Relaxed structures from a DFT study of these cases:
- an O vacancy with added H near the interface of HfO2/SiO2 on Si(001) (model 2)
- an O vacancy near the interface of HfO2/SiO2 on Si(001) (model 2)

They can include metastable forms and reference structures, such as a clean host or a free molecule. Learned potentials proposed many of the starting structures, and made any amorphous part.

A periodic cell (H5Hf33O129Si122, charge +3), relaxed in r2SCAN:
289
Lattice="10.8885 0 0 0 10.8885 0 -0.2638 -0.329 39.0348" pbc="T T T"
O 7.831 7.941 0.218
O 2.601 8.03 0.272
O 2.547 2.527 0.377
Si 1.528 6.834 0.547
Si 8.906 9.132 0.529
Si 7.253 1.576 0.586
Si 1.466 1.353 0.692
Si 8.855 3.398 0.692
Si 3.649 3.661 0.735
Si 6.733 6.82 0.682
Si 3.72 9.14 0.714
Si 10.643 7.952 1.74
Si 5.342 2.444 1.845
Si 10.635 2.459 1.934
Si 7.905 5.168 1.93
Si 2.493 5.25 2.037
Si 2.535 10.657 2.04
Si 7.945 10.701 2.034
Si 5.225 7.967 2.078
Si 9.324 6.571 3.198
Si 1.067 9.274 3.25
Si 3.946 1.141 3.292
Si 6.543 3.848 3.313
Si 1.072 3.872 3.299
Si 9.364 1.089 3.372
Si 3.867 6.565 3.386
Si 6.553 9.367 3.381
Si 2.496 2.494 4.635
Si 7.949 7.914 4.643
Si 7.927 2.476 4.673
Si 5.191 5.165 4.731
Si 10.61 5.224 4.678
Si 2.433 7.933 4.671
Si 10.664 10.594 4.729
Si 5.184 10.678 4.766
Si 1.14 1.114 6.013
Si 9.253 3.85 6.033
Si 1.086 6.567 6.034
Si 6.562 6.558 6.02
Si 3.783 9.289 6.047
Si 6.559 1.148 6.067
Si 3.802 3.831 6.067
Si 9.265 9.257 6.062
Si 5.171 2.477 7.446
Si 10.624 2.458 7.377
Si 2.428 5.2 7.42
Si 7.88 5.186 7.422
Si 5.159 7.901 7.388
Si 10.611 7.889 7.44
Si 2.434 10.641 7.436
Si 7.88 10.628 7.42
Si 9.244 1.109 8.749
Si 3.806 1.096 8.777
Si 1.053 3.831 8.753
Si 6.521 3.841 8.809
Si 9.222 6.537 8.781
Si 3.789 6.562 8.773
Si 1.06 9.274 8.788
Si 6.496 9.26 8.759
Si 2.421 2.467 10.103
Si 10.545 5.144 10.144
Si 7.849 7.902 10.141
Si 10.522 10.588 10.144
Si 7.892 2.447 10.163
Si 5.14 5.211 10.165
Si 2.426 7.921 10.166
Si 5.129 10.592 10.15
Si 1.016 1.092 11.386
Si 0.985 6.556 11.441
Si 6.534 1.025 11.471
Si 3.769 3.818 11.472
Si 6.495 6.584 11.53
Si 9.206 3.813 11.576
Si 9.146 9.244 11.562
Si 3.779 9.267 11.57
Si 5.179 2.404 12.762
Si 2.344 5.208 12.763
Si 2.3 10.66 12.81
Si 10.596 2.354 12.853
Si 7.801 5.207 12.931
Si 10.506 7.845 12.894
Si 5.187 7.938 12.977
Si 7.759 10.558 12.998
Si 3.703 1.152 14.068
Si 1.056 3.786 14.126
Si 3.734 6.513 14.122
Si 9.213 1.015 14.243
Si 6.424 3.774 14.205
Si 0.946 9.282 14.175
Si 9.144 6.541 14.366
Si 6.411 9.281 14.579
Si 2.926 3.008 15.323
Si 4.615 4.736 15.361
Si 2.543 8.088 15.384
Si 8.054 2.63 15.484
Si 10.323 4.808 15.455
Si 10.279 10.311 15.644
Si 4.554 10.503 15.634
O 9.164 3.755 15.9
Si 8.057 8.043 15.925
O 3.563 9.237 15.969
O 9.189 9.195 16.233
O 1.806 7.306 16.587
H 0.044 0.037 16.825
H 4.905 5.117 16.769
O 0.23 5.166 16.815
O 7.503 1.965 16.862
O 2.794 2.535 16.904
O 4.574 0.527 17.001
O 7.6 7.325 17.394
Si 1.029 6.315 17.576
Si 3.974 1.86 17.767
O 5.314 2.76 17.956
Si 6.727 1.936 18.303
O -0.083 7.215 18.322
O 2.112 5.573 18.536
O 3.527 7.7 18.942
Si 7.382 7.513 19
O 3.334 1.617 19.247
O 6.089 8.405 19.247
O 4.248 10.17 19.31
O 9.395 2.276 19.528
H 8.732 1.579 19.613
Si 3.046 6.302 19.623
O 8.727 8.176 19.634
Si 10.369 7.799 19.748
Si 4.571 8.663 19.723
O 4.428 5.534 19.992
O 7.077 6.239 20.197
Si 3.705 0.441 20.265
O 0.568 8.783 20.34
O 0.128 3.962 20.676
O 10.131 6.532 20.77
Si 10.131 2.617 20.94
O 2.124 6.579 20.937
Si 5.696 5.453 20.978
O 2.428 -0.123 21.12
O 0.192 1.314 21.291
O 6.018 3.926 21.335
O 4.22 8.497 21.292
O 4.809 0.843 21.37
O 7.21 10.512 21.578
Hf 2.059 8.571 21.773
Hf 8.485 6.782 21.922
Hf 0.554 5.374 22.007
Si 1.312 0.608 22.166
O 9.043 2.719 22.158
O 9.359 8.646 22.25
Si 5.918 0.256 22.37
O 5.536 6.115 22.464
O 7.054 8.133 22.629
Si 7.991 9.494 22.589
O 0.87 10.061 22.809
O 9.406 5.523 23.02
O 0.769 7.432 23.072
O 2.057 1.572 23.177
O 0.282 3.776 23.166
O 2.312 5.172 23.222
O 6.384 1.54 23.268
Hf 5.751 3.462 23.274
O 3.14 8.278 23.526
Hf 5.161 7.858 23.645
O 5.578 10.08 23.57
O 8.448 10.265 23.923
Hf 9.361 3.469 23.988
O 4.045 3.11 24.218
Hf 1.933 3.309 24.182
O 7.305 4.074 24.222
Hf 10.562 8.98 24.17
Hf 2.196 6.702 24.582
O 9.105 7.856 25.023
O 4.111 6.606 25.121
Hf 6.926 0.458 25.166
O 8.471 1.98 25.241
O 0.1 2.522 25.276
O 6.368 7.62 25.286
O 0.876 5.351 25.434
O 0.29 10.387 25.489
O 0.829 7.947 25.675
O 9.263 4.606 25.866
O 6.036 2.001 26.012
O 5.417 4.432 26.126
O 2.311 3.418 26.153
Hf 10.141 6.443 26.171
Hf 10 0.967 26.31
Hf 4.182 2.793 26.437
Hf 7.352 3.696 26.405
O 5.918 10.108 26.38
Hf 7.645 8.647 26.536
O 8.41 10.562 26.453
Hf 5.361 6.346 26.805
Hf 0.439 3.805 27.05
O 3.545 0.96 27.188
O 3.268 8.782 27.266
Hf 1.397 9.57 27.257
O 7.162 5.372 27.536
O 9.139 7.664 27.524
O 9.868 2.477 27.696
O 0.176 0.17 27.926
O -0.039 5.628 27.904
O 6.367 7.854 27.883
Hf 4.691 10.135 28.096
O 3.961 6.173 28.229
O 7.317 2.858 28.265
O 4.018 3.419 28.355
O 1.286 2.769 28.512
O 0.905 8.12 28.53
O 6.63 10.139 29.05
Hf 2.991 1.771 29.14
O 2.462 10.28 29.132
Hf 10.057 7.205 29.346
Hf 2.878 7.673 29.258
O 4.772 0.843 29.41
Hf 10.601 1.483 29.465
Hf 7.311 4.554 29.518
O 8.73 0.817 29.616
Hf 6.733 1.325 29.562
O 4.555 8.658 29.663
O 9.004 5.524 29.789
Hf 4.235 4.71 30.016
O 6.031 6.042 29.974
Hf 6.487 8.137 29.951
O 8.627 8.446 30.131
O 5.802 3.218 30.267
O 1.556 1.304 30.496
O 2.824 6.019 30.509
O 3.034 3.223 30.823
O 10.596 10.491 30.786
O 10.596 2.926 31.041
O -0.043 6.516 31.047
O 1.997 8.275 31.063
Hf 1.724 10.245 31.166
Hf 8.621 10.353 31.232
O 7.978 3.847 31.363
O 7.143 1.146 31.502
Hf 9.808 4.787 31.604
O 6.826 9.296 31.666
Hf 1.486 2.765 32.023
O 3.471 10.499 32.027
O 5.047 4.75 32.136
Hf 6.273 2.892 32.319
Hf 1.677 6.589 32.254
O 0.927 4.636 32.499
O 5.514 7.43 32.502
O 1.188 0.75 32.883
O 4.846 1.638 32.951
Si 4.859 6.041 33.126
Si 6.25 8.767 33.098
O 8.948 10.366 33.211
Si 4.275 0.179 33.295
O 9.063 5.441 33.3
O 3.305 6.312 33.364
O 0.674 7.64 33.604
O 5.332 9.914 33.765
O 7.477 8.433 34.109
O 6.703 3.392 34.172
Si 1.709 0.92 34.403
O 1.617 2.617 34.383
O 5.712 5.834 34.476
O 3.203 0.369 34.551
Si 8.61 9.539 34.556
Si 9.285 5.184 34.865
O 10.203 3.826 35.001
Si 0.094 7.672 35.09
Si 6.472 4.598 35.191
O 9.958 8.923 35.234
Si 0.812 3.556 35.512
O 10.113 6.381 35.537
O 0.763 0.39 35.598
O 1.658 4.887 35.747
O 7.93 5.045 35.736
O 7.907 10.38 35.782
O 1.371 7.565 36.133
O 5.498 4.26 36.45
Si 1.913 6.155 36.727
Si 0.215 1.103 36.949
O 0.722 2.643 36.855
O 3.521 6.156 36.983
O 9.504 1.051 37.105
Si 8.319 -0.046 37.256
Si 4.647 5.113 37.508
O 7.071 0.639 38.081
O 1.079 5.832 38.116
O 8.905 9.609 38.177
O 0.816 0.393 38.279
H 8.965 3.481 38.35
O 3.893 3.997 38.403
O 5.691 5.957 38.416
H 4.088 9.409 38.547

A periodic cell (H5Hf33O129Si122, charge +3), relaxed in r2SCAN:
289
Lattice="10.8885 0 0 0 10.8885 0 -0.2638 -0.329 39.0348" pbc="T T T"
O 7.908 7.923 0.209
O 2.687 8.002 0.274
O 2.62 2.519 0.359
Si 1.594 6.83 0.609
Si 8.976 9.116 0.568
Si 1.536 1.359 0.738
Si 7.309 1.565 0.659
Si 6.804 6.815 0.706
Si 8.926 3.37 0.75
Si 3.715 3.65 0.781
Si 3.797 9.117 0.759
Si 10.72 7.952 1.755
Si 5.41 2.451 1.867
Si 7.978 5.165 1.94
Si 10.723 2.447 1.974
Si 2.574 5.238 2.063
Si 5.315 7.954 2.102
Si 2.615 10.654 2.051
Si 8.035 10.684 2.058
Si 9.411 6.56 3.225
Si 4.037 1.128 3.326
Si 6.637 3.837 3.344
Si 1.163 3.86 3.348
Si 1.162 9.262 3.281
Si 9.463 1.065 3.41
Si 3.965 6.547 3.42
Si 6.645 9.352 3.421
Si 2.601 2.486 4.653
Si 8.033 2.464 4.683
Si 10.707 5.221 4.694
Si 2.539 7.922 4.683
Si 8.05 7.91 4.655
Si 5.297 5.16 4.752
Si 10.774 10.584 4.755
Si 5.283 10.668 4.782
Si 1.262 1.101 6.043
Si 6.682 6.545 6.048
Si 6.675 1.131 6.091
Si 3.92 3.817 6.095
Si 9.367 3.834 6.059
Si 1.198 6.554 6.058
Si 9.378 9.239 6.09
Si 3.895 9.272 6.077
Si 10.754 2.453 7.386
Si 2.549 5.193 7.427
Si 8.007 5.176 7.434
Si 5.282 7.89 7.4
Si 8.004 10.618 7.432
Si 5.302 2.468 7.455
Si 10.735 7.879 7.451
Si 2.561 10.632 7.455
Si 3.941 1.093 8.799
Si 9.388 1.094 8.764
Si 1.196 3.815 8.777
Si 6.659 3.827 8.828
Si 3.917 6.547 8.793
Si 9.361 6.519 8.806
Si 6.629 9.242 8.781
Si 1.192 9.255 8.809
Si 2.573 2.468 10.129
Si 7.993 7.886 10.15
Si 10.676 10.585 10.149
Si 8.05 2.441 10.161
Si 10.702 5.136 10.156
Si 5.271 5.19 10.164
Si 2.564 7.91 10.179
Si 5.265 10.586 10.152
Si 1.187 1.071 11.417
Si 6.689 1.018 11.463
Si 3.934 3.809 11.521
Si 1.155 6.523 11.482
Si 6.626 6.557 11.53
Si 9.387 3.787 11.589
Si 9.316 9.228 11.561
Si 3.911 9.274 11.581
Si 5.353 2.374 12.78
Si 2.526 5.197 12.83
Si 10.799 2.348 12.877
Si 7.956 5.173 12.892
Si 5.311 7.932 12.945
Si 10.684 7.852 12.894
Si 2.467 10.661 12.86
Si 7.929 10.556 12.958
Si 3.893 1.146 14.147
Si 9.397 0.971 14.235
Si 1.274 3.744 14.213
Si 6.614 3.74 14.217
Si 3.88 6.577 14.193
Si 1.113 9.272 14.235
Si 9.268 6.538 14.305
Si 6.554 9.284 14.504
Si 4.863 4.815 15.339
Si 10.468 4.834 15.343
Si 8.298 2.616 15.439
Si 3.27 3.058 15.367
Si 2.72 8.157 15.494
Si 10.392 10.261 15.662
Si 4.815 10.498 15.667
Si 8.138 8.043 15.811
O 9.347 3.773 15.905
O 3.769 9.293 16.123
O 9.261 9.162 16.268
O 0.308 5.283 16.716
H 5.167 5.074 16.786
O 1.949 7.454 16.765
H 0.103 -0.025 16.886
O 7.966 1.968 16.994
O 3.627 2.681 16.975
O 5.134 0.451 17.128
O 7.475 7.367 17.337
Si 1.03 6.407 17.541
Si 4.559 1.786 17.892
O 10.72 7.239 18.266
Si 7.54 2.27 18.459
H 6.084 9.454 18.494
O 5.968 2.413 18.619
O 1.963 5.539 18.571
O 3.721 7.403 18.908
Si 7.29 7.513 18.911
O 6.008 8.693 19.108
O 3.856 10.071 19.142
O 3.598 1.653 19.211
O 8.573 2.334 19.632
O 8.59 8.206 19.582
Si 2.945 6.165 19.653
Si 10.245 7.809 19.672
Si 4.33 8.651 19.664
O 4.188 5.235 20.119
O 6.77 6.396 20.119
Si 3.512 0.395 20.174
O 0.417 8.799 20.297
O 10.513 3.947 20.595
O 9.966 6.545 20.694
O 2.117 0.003 20.9
Si 9.671 2.61 20.942
O 1.994 6.62 20.897
O 10.65 1.289 21.096
Si 5.475 5.455 21.055
O 4.025 8.587 21.217
O 4.615 0.573 21.331
O 6.034 4.034 21.514
O 7.039 10.391 21.537
Hf 1.864 8.589 21.758
Hf 0.343 5.345 21.925
Hf 8.34 6.79 21.885
Si 0.985 0.664 21.962
O 8.726 2.691 22.24
O 9.222 8.62 22.22
Si 5.75 0.124 22.349
O 5.243 6.269 22.417
Si 7.864 9.453 22.596
O 6.943 8.086 22.701
O 0.655 10.12 22.7
O 1.743 1.662 22.932
O 9.288 5.554 22.978
O 0.614 7.442 23.013
O 0.089 3.743 23.055
O 2.106 5.158 23.129
O 6.252 1.435 23.167
Hf 5.663 3.328 23.391
O 2.984 8.288 23.483
O 5.437 10.009 23.594
Hf 5.012 7.866 23.72
O 8.329 10.294 23.876
Hf 9.236 3.498 24.035
O 3.845 3.085 24.13
Hf 1.758 3.311 24.106
O 7.204 4.125 24.236
Hf 10.444 9.001 24.172
Hf 2.042 6.685 24.515
O 8.995 7.904 25.034
Hf 6.842 0.459 25.146
O 3.943 6.632 25.127
O -0.032 2.541 25.238
O 8.352 1.99 25.254
O 6.235 7.637 25.343
O 0.725 5.328 25.352
O 0.2 10.399 25.47
O 0.721 7.933 25.623
O 5.862 2.094 25.713
O 9.13 4.634 25.868
O 2.181 3.419 26.091
O 5.26 4.458 26.074
Hf 10.036 6.465 26.173
Hf 9.904 0.974 26.321
Hf 4.029 2.798 26.42
Hf 7.202 3.736 26.38
O 5.831 10.17 26.395
O 8.324 10.564 26.432
Hf 7.516 8.662 26.604
Hf 5.224 6.36 26.825
Hf 0.347 3.81 27.053
O 3.472 0.972 27.174
O 3.193 8.775 27.266
Hf 1.334 9.594 27.277
O 7.011 5.381 27.52
O 9.019 7.648 27.534
O 9.784 2.494 27.692
O 0.096 0.19 27.91
O -0.094 5.641 27.867
O 6.226 7.868 27.923
Hf 4.603 10.118 28.134
O 7.165 2.824 28.186
O 3.845 6.164 28.239
O 3.925 3.422 28.334
O 1.212 2.768 28.499
O 0.802 8.138 28.508
O 6.542 10.127 29.048
O 2.386 10.299 29.107
Hf 2.915 1.773 29.154
Hf 2.772 7.669 29.272
O 4.69 0.839 29.414
Hf 9.955 7.226 29.372
Hf 10.526 1.482 29.485
Hf 7.228 4.54 29.504
O 8.653 0.824 29.582
Hf 6.659 1.315 29.562
O 8.929 5.519 29.747
O 4.451 8.649 29.695
Hf 4.151 4.703 30.024
O 5.957 6.021 29.964
Hf 6.379 8.124 30.032
O 5.732 3.207 30.245
O 8.527 8.439 30.155
O 1.489 1.3 30.507
O 2.747 6.022 30.508
O 2.965 3.213 30.822
O 10.518 10.519 30.77
O -0.114 6.519 31.034
O 1.889 8.287 31.046
O 10.525 2.909 31.059
Hf 1.642 10.258 31.216
O 7.911 3.848 31.325
Hf 8.546 10.39 31.276
O 7.112 1.16 31.494
Hf 9.746 4.787 31.592
O 6.753 9.358 31.673
O 3.412 10.486 32.018
Hf 1.418 2.762 32.054
O 4.982 4.747 32.11
Hf 6.21 2.902 32.326
Hf 1.614 6.598 32.274
O 5.551 7.427 32.411
O 0.877 4.644 32.474
O 1.135 0.739 32.901
O 4.818 1.605 32.912
Si 4.845 6.062 33.085
Si 6.223 8.774 33.108
O 8.892 10.385 33.226
Si 4.224 0.162 33.292
O 9.024 5.427 33.278
O 3.3 6.392 33.294
O 0.65 7.661 33.609
O 5.253 9.875 33.766
O 6.633 3.422 34.148
O 7.455 8.449 34.101
Si 1.668 0.932 34.43
O 1.576 2.631 34.361
O 5.706 5.869 34.419
O 3.168 0.387 34.535
Si 8.582 9.557 34.6
Si 9.262 5.188 34.857
O 10.192 3.843 34.978
Si 0.083 7.684 35.116
Si 6.429 4.631 35.189
O 9.952 8.942 35.215
Si 0.792 3.579 35.535
O 10.073 6.401 35.504
O 0.754 0.398 35.626
O 1.633 4.914 35.748
O 7.9 5.051 35.702
O 7.889 10.372 35.823
O 1.358 7.557 36.135
O 5.457 4.306 36.425
Si 1.919 6.162 36.777
O 0.711 2.652 36.85
Si 0.215 1.107 37.002
O 3.53 6.161 36.978
O 9.505 1.04 37.092
Si 8.329 -0.061 37.318
Si 4.662 5.142 37.558
O 7.096 0.633 38.129
O 1.099 5.842 38.152
O 8.954 9.592 38.187
O 0.839 0.415 38.309
H 9.036 3.429 38.399
O 3.931 4.014 38.433
O 5.742 5.977 38.414
H 4.17 9.382 38.59

A periodic cell (H5Hf33O129Si122, charge +3), relaxed in r2SCAN:
289
Lattice="10.8885 0 0 0 10.8885 0 -0.2638 -0.329 39.0348" pbc="T T T"
O 7.911 7.916 0.205
O 2.693 7.999 0.27
O 2.624 2.514 0.353
Si 7.315 1.555 0.644
Si 1.6 6.824 0.592
Si 8.981 9.109 0.557
Si 1.539 1.353 0.721
Si 8.929 3.364 0.739
Si 6.806 6.809 0.696
Si 3.72 3.645 0.77
Si 3.803 9.113 0.751
Si 10.725 7.945 1.743
Si 5.415 2.444 1.855
Si 7.981 5.159 1.93
Si 10.726 2.44 1.962
Si 2.618 10.651 2.041
Si 8.039 10.678 2.049
Si 2.577 5.233 2.051
Si 5.32 7.949 2.095
Si 9.415 6.555 3.216
Si 4.039 1.124 3.317
Si 6.639 3.831 3.334
Si 1.166 3.856 3.338
Si 1.165 9.257 3.271
Si 9.466 1.06 3.4
Si 3.967 6.542 3.41
Si 6.649 9.348 3.414
Si 2.604 2.483 4.645
Si 8.054 7.905 4.647
Si 8.036 2.459 4.674
Si 5.299 5.155 4.742
Si 10.71 5.216 4.686
Si 2.542 7.917 4.673
Si 10.777 10.579 4.745
Si 5.285 10.664 4.775
Si 1.263 1.097 6.034
Si 6.683 6.54 6.04
Si 6.678 1.128 6.084
Si 3.923 3.814 6.088
Si 9.368 3.829 6.051
Si 1.202 6.551 6.051
Si 9.381 9.235 6.084
Si 3.896 9.268 6.068
Si 10.755 2.447 7.38
Si 5.304 2.465 7.448
Si 2.553 5.191 7.422
Si 8.008 5.171 7.427
Si 5.283 7.887 7.391
Si 10.738 7.875 7.444
Si 2.562 10.627 7.447
Si 8.008 10.616 7.427
Si 3.941 1.09 8.79
Si 9.39 1.09 8.764
Si 1.196 3.813 8.769
Si 6.661 3.823 8.825
Si 3.92 6.547 8.791
Si 9.363 6.514 8.798
Si 6.629 9.239 8.772
Si 1.193 9.254 8.805
Si 2.572 2.463 10.119
Si 7.995 7.884 10.14
Si 5.267 10.585 10.142
Si 8.053 2.439 10.163
Si 10.702 5.131 10.15
Si 5.277 5.19 10.162
Si 2.562 7.908 10.178
Si 10.677 10.578 10.152
Si 1.185 1.075 11.416
Si 6.69 1.009 11.461
Si 3.93 3.808 11.507
Si 1.146 6.523 11.478
Si 6.644 6.551 11.529
Si 9.391 3.787 11.592
Si 9.312 9.218 11.562
Si 3.916 9.276 11.575
Si 5.361 2.386 12.764
Si 2.519 5.194 12.815
Si 10.794 2.343 12.884
Si 7.978 5.181 12.908
Si 10.668 7.835 12.902
Si 5.317 7.927 12.931
Si 2.462 10.657 12.857
Si 7.93 10.549 12.962
Si 3.88 1.187 14.131
Si 9.395 0.962 14.247
Si 6.622 3.743 14.207
Si 1.259 3.759 14.213
Si 3.882 6.57 14.164
Si 1.094 9.271 14.22
Si 9.277 6.531 14.359
Si 6.593 9.235 14.511
Si 4.875 4.825 15.325
Si 8.289 2.609 15.444
Si 3.254 3.098 15.36
Si 10.474 4.82 15.406
Si 2.687 8.125 15.452
Si 4.777 10.433 15.521
Si 10.389 10.249 15.676
O 9.345 3.748 15.936
Si 8.147 8.007 15.909
O 3.732 9.29 16.073
O 9.269 9.156 16.291
O 1.924 7.4 16.697
H 5.172 5.088 16.772
O 0.333 5.215 16.788
H 0.121 -0.03 16.884
O 7.886 1.956 16.981
O 3.581 2.755 16.994
O 4.895 0.437 17.224
O 7.542 7.322 17.393
Si 1.055 6.382 17.569
H 4.686 10.64 17.937
Si 4.47 1.929 17.983
O 10.755 7.224 18.287
Si 7.52 2.278 18.461
O 5.936 2.44 18.607
O 2.056 5.588 18.59
Si 7.294 7.527 18.979
O 3.465 7.721 19.018
O 3.54 1.71 19.284
O 6.011 8.447 19.264
O 4.178 10.2 19.328
O 8.567 2.357 19.609
O 8.63 8.213 19.604
Si 2.966 6.318 19.679
Si 10.267 7.817 19.688
Si 4.505 8.675 19.789
O 4.337 5.535 20.055
O 6.964 6.267 20.241
Si 3.582 0.477 20.308
O 0.448 8.811 20.292
O 10.528 3.954 20.577
O 10.001 6.573 20.733
O 2.166 -0.026 20.906
Si 9.703 2.61 20.925
O 10.684 1.282 21.02
O 2.005 6.609 20.958
Si 5.589 5.475 21.067
O 4.117 8.6 21.345
O 4.585 0.794 21.501
O 5.887 3.964 21.496
O 7.035 10.616 21.62
Hf 1.886 8.6 21.759
Si 0.99 0.659 21.934
Hf 0.35 5.346 21.936
Hf 8.373 6.864 21.923
O 8.766 2.648 22.224
O 9.21 8.723 22.218
Si 5.768 0.348 22.476
O 5.381 6.176 22.525
O 6.906 8.2 22.612
Si 7.842 9.565 22.588
O 0.657 10.127 22.682
O 1.73 1.671 22.892
O 0.093 3.736 23.042
O 9.294 5.556 22.982
O 0.612 7.458 23.012
O 2.129 5.14 23.151
O 6.196 1.646 23.348
Hf 5.548 3.612 23.481
O 2.962 8.337 23.514
Hf 5.005 7.934 23.663
O 5.479 10.14 23.657
O 8.333 10.321 23.917
Hf 9.236 3.477 24.019
Hf 1.741 3.296 24.119
O 3.803 2.934 24.192
O 7.262 4.099 24.227
Hf 10.427 9.024 24.153
Hf 2.028 6.701 24.514
O 8.983 7.89 24.991
O 3.942 6.642 25.064
Hf 6.814 0.48 25.201
O -0.026 2.533 25.232
O 8.352 1.991 25.271
O 0.693 5.343 25.318
O 6.225 7.645 25.277
O 0.2 10.411 25.454
O 0.706 7.949 25.623
O 5.284 4.429 25.791
O 9.135 4.609 25.9
O 5.906 2.009 26.066
O 2.166 3.48 26.102
Hf 10.019 6.46 26.141
Hf 9.896 0.963 26.317
Hf 3.998 2.746 26.395
Hf 7.207 3.691 26.382
O 5.815 10.117 26.401
O 8.31 10.557 26.46
Hf 7.494 8.65 26.567
Hf 5.21 6.331 26.744
Hf 0.336 3.822 27.046
O 3.356 0.952 27.118
Hf 1.341 9.606 27.241
O 3.182 8.752 27.251
O 6.89 5.322 27.498
O 8.982 7.614 27.508
O 9.802 2.473 27.686
O -0.076 5.667 27.846
O 0.102 0.181 27.904
O 6.2 7.833 27.87
Hf 4.6 10.086 28.124
O 7.28 2.859 28.248
O 3.844 6.137 28.173
O 3.949 3.41 28.287
O 1.211 2.786 28.499
O 0.799 8.159 28.491
O 6.53 10.095 29.048
Hf 2.891 1.75 29.116
O 2.407 10.313 29.096
Hf 2.767 7.637 29.223
O 4.705 0.862 29.309
Hf 9.963 7.218 29.334
Hf 6.671 1.315 29.526
Hf 10.518 1.473 29.47
Hf 7.228 4.537 29.515
O 8.656 0.781 29.559
O 8.939 5.501 29.713
O 4.442 8.619 29.665
Hf 4.154 4.682 29.986
O 5.94 6.02 29.956
Hf 6.38 8.11 29.992
O 8.527 8.422 30.124
O 5.731 3.191 30.23
O 1.48 1.287 30.487
O 2.741 5.995 30.462
O 2.968 3.193 30.787
O 10.519 10.495 30.765
O 10.517 2.897 31.047
O -0.119 6.514 31.007
O 1.902 8.269 31.01
Hf 1.647 10.24 31.182
Hf 8.542 10.361 31.247
O 7.905 3.855 31.334
O 7.105 1.147 31.459
Hf 9.75 4.782 31.571
O 6.754 9.322 31.656
Hf 1.421 2.75 32.025
O 3.415 10.471 31.995
O 4.977 4.723 32.094
Hf 1.616 6.588 32.236
Hf 6.204 2.884 32.308
O 0.879 4.634 32.443
O 5.538 7.404 32.415
O 1.141 0.732 32.879
O 4.814 1.588 32.898
Si 4.835 6.035 33.07
Si 6.22 8.75 33.093
O 8.88 10.37 33.206
Si 4.223 0.143 33.272
O 9.039 5.429 33.262
O 3.288 6.361 33.272
O 0.653 7.637 33.586
O 5.256 9.859 33.748
O 6.63 3.396 34.137
O 7.451 8.431 34.093
O 1.582 2.62 34.345
Si 1.67 0.921 34.406
O 5.687 5.838 34.412
O 3.167 0.366 34.517
Si 8.581 9.541 34.577
Si 9.267 5.18 34.838
O 10.197 3.834 34.961
Si 0.086 7.669 35.091
Si 6.43 4.608 35.173
O 9.955 8.927 35.19
Si 0.797 3.567 35.514
O 10.078 6.389 35.496
O 0.756 0.39 35.607
O 1.639 4.9 35.736
O 7.902 5.038 35.678
O 7.897 10.356 35.811
O 1.363 7.547 36.114
O 5.474 4.29 36.427
O 0.714 2.644 36.834
Si 1.924 6.153 36.755
Si 0.22 1.099 36.981
O 3.536 6.151 36.963
O 9.511 1.03 37.084
Si 8.336 -0.073 37.3
Si 4.668 5.134 37.543
O 7.104 0.621 38.118
O 1.109 5.84 38.137
O 8.96 9.584 38.179
O 0.846 0.41 38.294
H 9.041 3.426 38.389
O 3.935 4.011 38.426
O 5.74 5.974 38.409
H 4.178 9.38 38.584
